| Compound | Space group | Functional | Magnetic moment [μB/atom] |
|---|---|---|---|
| V3FeIr6 | P2_1/m | DFT (r2SCAN) | 0.10 |